Ru (space group Fm-3m), Mg on Ru's site at the intrinsic stacking fault on (111); RPBE on rescaled r²SCAN geometries (VASP) (remark: not checked against measurements; the reference site may not be converged); E<sub>seg</sub> at the site nearest the fault plane, negative for binding: 0.409 eV; ΔE<sub>seg</sub> (most favorable site near the fault, negative = segregation favored): -0.105 eV
wurtzite ZnO (space group P63mc), N on O's site next to a vacancy of O, charge +2, spin 1/2, about Cs symmetry, nucleus: O with 4 Zn at 1.94 to 1.97 Å, 3.29 Å from the atom with the most spin, mean of 2 alike; r²SCAN on HSE06 geometries; C<sub>Q</sub>(¹⁷O): 0.33 MHz; ∫(ρ↑ − ρ↓) dV over the atom's Voronoi cell: 0.013 electrons
ScIr<sub>3</sub>Si<sub>7</sub> (space group R-3c), geometry optimized at the r²SCAN level; HSE (remark: its Fermi surface is small, so slight doping could change this greatly); average carrier speed at the Fermi level: 2.80 ×10⁵ m/s
free pair of neutral scandium and xenon atoms, lowest state found, referenced to the free atoms; scalar-relativistic r²SCAN (remark: not checked against measurements); two-body interaction energy at 1.2 Å separation: 90.56 eV; two-body interaction energy at 1.3 Å separation: 64.27 eV; two-body interaction energy at 1.4 Å separation: 45.91 eV; two-body interaction energy at 1.5 Å separation: 32.81 eV; two-body interaction energy at 1.6 Å separation: 23.35 eV; two-body interaction energy at 1.8 Å separation: 11.89 eV
GaN, oxygen–hydrogen defect pair (O<sub>N</sub>–H<sub>i</sub>), charge 0, atom: O with 4 Ga at 1.92 to 2.13 Å, part of the defect; r²SCAN ΔSCF (remark: such values missed their lab check); O 1s core-level binding energy shift relative to substitutional O on the N site in charge state +1: -1.09 eV; initial-state contribution to the O 1s core-level shift relative to substitutional O on the N site in charge state +1: -1.14 eV; O 1s XPS shift due to final-state effects (referenced to oxygen substituting for nitrogen in the +1 charge state): 0.05 eV
4H-SiC (space group P63mc), interstitial H, 4H polytype, charge 0, spin 1/2, about C3v symmetry, nucleus: C with 4 Si at 1.88 to 1.89 Å, 3.83 Å from the atom with the most spin, mean of 3 alike; r²SCAN on HSE06 geometries (remark: this charge is never the stable one); ∫(ρ↑ − ρ↓) dV over the atom's Voronoi cell: 0.018 electrons
MoZn<sub>6</sub> (space group Fm-3m); RPBE//rev-vdW-DF2 (remark: only collinear orders in a small cell were searched); total magnetization per formula unit: 0.22 Bohr magnetons; largest local moment: 0.18 Bohr magnetons
amorphous Al<sub>2</sub>O<sub>3</sub> (7.2 OH/nm²), etch step *Al + *OH + HBr(g) → *Al-Br + H2O(g) (HBr turning OH into H2O), lateral cell area of 1.11 nm²; rev-vdW-DF2//r²SCAN+rVV10 (remark: not checked against measurements; one patch of a glass that a learned potential made; other bonds change too; the surface is metastable, as it has a lower form); reaction energy ΔE = E(separated products) − E(separated reactants): -0.14 eV; ΔE from separated reactants to adsorbed products, prior to desorption: -0.62 eV
gas-phase EI fragmentation BBrI<sub>2</sub> + e⁻ → [BBrI]⁺ + I + 2e⁻; B2GP-PLYP-D3(BJ)//ωB97X-D3(BJ) (remark: not checked against measurements); 0 K thermochemical threshold energy: 10.23 eV
sinoite (Si<sub>2</sub>ON<sub>2</sub>), germanium dopant on a silicon site (Ge<sub>Si</sub>); r²SCAN with HSE06 band edges (remark: the host's gap may be too narrow); trap level E<sub>t</sub> − E<sub>v</sub> (0/2-): 5.28 eV; trap depth E<sub>c</sub> − E<sub>t</sub> (0/2-): 1.33 eV
acac adsorbed on Ni/Si-terminated NiSi(111), acac: acetylacetonate; r²SCAN+rVV10//rev-vdW-DF2 (remark: the same calculation in rev-vdW-DF2 missed its lab check); E<sub>f</sub> [CH<sub>4</sub>(g)/H<sub>2</sub>O(g)/H<sub>2</sub>(g) reference]: 3.43 eV
Ge3≡Ge• dangling bond near the Al<sub>2</sub>O<sub>3</sub>/Ge(001) interface, 0.6 Å into the Ge from interface 2, the lower (001) face of Ge against Al2O3, total charge 0, reaction: Ge• + H2O → Ge-OH + H; HISS (remark: one path at one site in one model; the bonds that change differ from those named; the released atom ends up bonded, not free; not checked against measurements); formation energy of the initial state from the neutral dangling bond and gas-phase H<sub>2</sub>O: -0.27 eV; energy of the transition state with respect to the neutral dangling bond plus free H<sub>2</sub>O: -0.18 eV
Hf(MeCp)2Me(OMe) adsorbed on Si(100)-(2×1), with one Cl on each dimer atom, coverage 0.42 per nm², reacted: split into HfC13H17OCl (with Cl from the surface, unbound) and CH3 (on Si), 1 Hf-C bond opened; RPBE-D3//r²SCAN+rVV10 (remark: not checked against measurements; other products may be lower); reaction energy for chemisorption from the gas, with reaction at the surface (negative = exothermic): -1.73 eV
bare W(110) slab, reaction Mo(cht)(CO)3 → C10H7MoO3* + H* (by C-H scission; Mo(cht)(CO)3 = tricarbonyl(cycloheptatriene)molybdenum) at a full inhibitor layer of trimethoxy(propyl)silane (bound by Si(nPr)(OMe)3 → SiC5H13O2* + CH2O* + ½ H2; 2.0 per nm²), lateral cell area: 1.48 nm²; r²SCAN+rVV10 (remark: not checked against measurements; a product has no bond to the surface, and might desorb; the inhibitors move aside, over an unknown barrier); final-state energy with products adsorbed, relative to reactants at infinite separation: -0.57 eV
gas-phase reaction As(NMe2)3 → As(NMe2)2 + NMe2; CCSD(T)//PBE0-D3(BJ) (remark: not checked against measurements); bond dissociation energy at 298 K (as an enthalpy): 246.2 kJ mol⁻¹
OH⁻-mediated Ga–Sb bond scission in the GaSb model cluster Ga(OH)<sub>2</sub>(H<sub>2</sub>O)-SbH<sub>2</sub> in water, 3 additional explicit water molecules, 1 M etchant, hydrolysis; B3LYP-D4/C-PCM (remark: this method missed its lab check; the metal has fewer neighbors than in many solids, so may react far more easily than its film; the metal may hold too few waters; ωB97M-V's barriers on metals are below measured ones); rise in G at 25 °C evaluated between the same two points as the ωB97M-V barrier: 84.5 kJ mol⁻¹
Pca2_1 ZrO<sub>2</sub> (001) slab in vacuum (6 cation layers), P along c, 1 F⁻ adsorbed on the P+ surface and 1 F substituting for O on the P− surface per 27 Å²; HSE06 on r²SCAN+rVV10 geometries (remark: not checked against measurements); surface energy σ (mean of both faces, relative to the crystal and free HF and H2O at 0 K): 0.94 J/m²; excess energy over the bulk monoclinic (P21/c) polymorph and free HF and H<sub>2</sub>O molecules at 0 K: 324.5 meV per cation; energy of the parent bulk crystal relative to the bulk monoclinic (P21/c) phase: 62.7 meV per cation; vacuum level of the positively polarized surface relative to the negatively polarized surface: -1.05 eV
gaseous OCH2CF3, name: 2,2,2-trifluoroethoxyl radical; CCSD(T)//ωB97X-D3(BJ) (remark: not checked against measurements); vertical ionisation energy (VIE): 11.69 eV; first adiabatic ionization energy (cation relaxes to a rearranged structure): 7.78 eV; EA (vertical): 2.33 eV; vertical detachment energy of the anion: 2.75 eV
SiH<sub>4</sub>* dissociation into SiH<sub>3</sub>* and H* on the Si-terminated C49-TiSi<sub>2</sub>(021) surface (a < c < b); harmonic transition-state theory on RPBE//rev-vdW-DF2; log10 of the backward rate constant in site⁻¹ s⁻¹ at 300 °C and unit coverages: 3.3; log10 of the reactive uptake coefficient per gas-surface collision at T = 300 °C: -6.4
Li atom inserted into amorphous Ta<sub>4</sub>N<sub>5</sub>, largest-void insertion with ionic relaxation, mean of the per-site values; r²SCAN (remark: this method missed its lab check; a learned potential made the glass; the glass settled further at some sites; single hops understate the barrier to diffusion); energy barrier of the most facile single hop: 1.09 eV; solution energy at the saddle point of the lowest-barrier hop, relative to bulk Li: 0.10 eV
amorphous SiO<sub>2</sub> surface with a Si-CH<sub>3</sub> density of 4.1 nm⁻², RuO4 adsorbed, lateral cell area: 1.45 nm²; ωB97M-V//r²SCAN+rVV10 (remark: not checked against measurements; a lower, reacted state exists; one patch of a glass that a learned potential made; the slab may have a lower form); non-dissociative adsorption energy (negative if bound): -0.54 eV
surface-hydroxylated m-HfO<sub>2</sub>(-111) (2.3 OH_t and 2.3 OH_br per nm²), surface O atom (bonded to H and 3 Hf; donating an H bond to Cl; 1.1 Å below the adsorbate-free surface's top heavy atom) beside reacted Si(nPr)Cl3 (split into C3H7Cl2Si (on Hf and O) and Cl (on Hf)), 0.76 nm⁻² coverage; r²SCAN ΔSCF on r²SCAN+rVV10 geometries (remark: its lab check passed, but had no case like this; other products may be lower); O 1s XPS binding energy referred to the vacuum level of the surface before adsorption and calibrated to a single measured peak: 536.89 eV; O 1s core-level shift with respect to the substrate line: 1.69 eV; O 1s core-level shift excluding final-state screening, relative to the same line of the substrate: 0.85 eV; screening component of the substrate-referenced oxygen 1s binding-energy shift: 0.84 eV
the reaction N2* → 2 N* on Si-terminated tetragonal MoSi2(112) precovered with 9.7 N per nm², 1.24 nm² cell; harmonic transition-state theory on RPBE//rev-vdW-DF2 (remark: the layer has a lower arrangement that the search missed; the surface itself rearranges; may include a further rebuilding of the surface); log10(reaction probability per collision from the gas) at 300 °C, site blocking by the layer ignored: -19.7
layered hexagonal AlN alloyed with Zn and W (25% and 8.33% of the cation sublattice, respectively), flat layers imposed, zero stress, one Al<sub>32</sub>Zn<sub>12</sub>W<sub>4</sub>N<sub>48</sub> special quasirandom structure (SQS); r²SCAN (remark: not checked against measurements; an electronic state is unsure); unit-cell parameter a: 3.350 angstrom; lattice parameter c: 4.311 angstrom
bare TiN(100) slab, reaction MoO2Cl2 → MoO2Cl* + Cl* at a full inhibitor layer of hexafluoroacetylacetone (enol) (bound by Hhfac → C5HO2F6* + ½ H2; 2.8 per nm²), less one molecule per cell,, lateral cell area: 1.78 nm²; r²SCAN+rVV10; q<sub>B</sub>(reacting Cl, TS) from Bader charge analysis: -0.62 e
AlF<sub>2</sub>I* → AlFI* + F* on the Al-terminated Al<sub>3</sub>Ti(110) surface; harmonic transition-state theory on rev-vdW-DF2 (remark: this method missed its lab check on barriers); log10(k<sub>1</sub>/s⁻¹), forward step, T = 200 °C: 6.5; log10(k<sub>1</sub>/s⁻¹), forward step, T = 300 °C: 7.6; log10(k<sub>1</sub>/s⁻¹), forward step, T = 400 °C: 8.5; log10 of the backward rate constant in site⁻¹ s⁻¹ at 300 °C and unit coverages: 11.4; log10 of the reactive uptake coefficient per gas-surface collision at T = 300 °C: 0.0
Cu (space group Fm-3m), Ag on Cu's site at the 1/2⟨110⟩ edge dislocation, Burgers vector 1/2⟨110⟩, line along ⟨112⟩, glide plane (111), one defect per 8.7 Å of line; GGA-PBEsol; distance between Ag and its closest neighboring atom at the core: 2.53 angstrom; net charge of Ag at the dislocation core from Löwdin population analysis: 0.20 e; distance from the dislocation core center to the most stable site: 4.3 angstrom; excess Voronoi cell volume at its preferred segregation site in the solute-free core: 5.9 %
rutile SnO<sub>2</sub>, nitrogen dopant on an oxygen site (N<sub>O</sub>), charge +1, spin 1, about Cs symmetry, nucleus: Sn with 6 O at 2.06 to 2.08 Å, 3.6 Å from the atom with the most spin; DD-PBE0 on HSE06 geometries (remark: this charge is never the stable one; the isotropic part lacks core polarization); a<sub>iso</sub>(¹¹⁹Sn): 27.1 MHz; anisotropic part (A∥ − a)/2 of the ¹¹⁹Sn hyperfine interaction: -0.73 MHz
the reaction Ni(CH3CH(CH3)NC(CH3)NC(CH3)CH3)* → Ni* + CH3CH(CH3)NC(CH3)NC(CH3)CH3* on Ni-terminated δ-Ni2Si(100) (axes b < a < c); harmonic transition-state theory on RPBE//rev-vdW-DF2; log10(k<sub>1</sub>/s⁻¹), forward step, T = 200 °C: 8.5; log10(k<sub>1</sub>/s⁻¹), forward step, T = 300 °C: 9.2; log10(k<sub>1</sub>/s⁻¹), forward step, T = 400 °C: 9.7; log10 of the backward rate constant in site⁻¹ s⁻¹ at 300 °C and unit coverages: 10.4
tetragonal (P42/nmc) ZrO2 with Nb on 12.5% of the cation sites and N on 6.25% of the anion sites, stress-free, one quasi-random Zr28Nb4O60N4 cell; r²SCAN+rVV10; ECN of Nb: 4.8; average bond length of Nb: 1.980 angstrom; ECN of Zr: 6.6; average bond length of Zr: 2.151 angstrom; ECN of O: 3.2; average bond length of O: 2.134 angstrom
oxidative addition reaction PtCl₂(CO)₂ + HCl → PtHCl₃(CO)₂ in the gas phase; PBE0-D3(BJ)//ωB97X-D3(BJ) (remark: the same calculation in ωB97M-V missed its lab check on activation energies); activation enthalpy at 298 K relative to the separated reactants on the singlet surface: 197.3 kJ mol⁻¹
the gas-phase reaction Ga(iPr)Cl2 → GaHCl2 + propene; r²SCAN-D4//PBE0-D3(BJ) (remark: the same calculation in ωB97M-V missed its lab check); one-step enthalpic barrier at 298 K: 182.1 kJ mol⁻¹